crystal	case	theory	length of the shortest oxygen–zirconium bond [Å]	longest O–Zr bond [Å]	distance from surface O to the bonded In atom of the adsorbate [Å]
clean monoclinic ZrO2(-111) slab	surface O atom (bonded to 2 Zr, and to In of the adsorbate; level with the adsorbate-free surface's top heavy atom) beside intact adsorbed InMe3, coverage 0.75 per nm²	r²SCAN+rVV10	2.02	2.07	2.18